Simulation summary

| compound | symmetry | system | method | DOS within ~0.4 eV of EF [states/eV per atom] |
|---|---|---|---|---|
| IrTiGe | P-6m2, No. 187 | neutral carbon interstitial, supercell of 36 atoms | HSE06 | 0.430 |
| CoNbTi2 | Cmmm, No. 65 | - | HSE06 | 0.763 |
| Al5CuTi6 | Cmmm, No. 65 | neutral vacant titanium site (next to 6 Al, 2 Cu and 4 Ti), supercell of 36 atoms | PBEsol | 0.928 |
| Ti4SbN2S | P-6m2 | - | PBEsol | 0.508 |